Simulation summary

Compound, System, Functional, Remark, Stable charge state q for all Fermi levels in the 4H-SiC gap [e]
an O vacancy near the interface of SiO2 on the polar faces of 4H-SiC, "0.7 Å into the amorphous SiO2 from interface 2, the C face, (000-1), of 4H-SiC against SiO2", r²SCAN, one site in one model; shallow levels aren't counted, 0.00